Computed values

When Ag₂SSc₂Se₇Ti₂ (Cm) is calculated with B1WC (remark: doubtful: it includes the strain energy of another functional's geometry), the energy of mixing from ScAgTiS4 and ScAgTiSe4 in the Imma structure is 3.685 meV/atom.